{"compound": "CaHfN2", "space_group": "R-3m, rhombohedral", "method": "AM05", "calculated band gap [eV]": 0.46}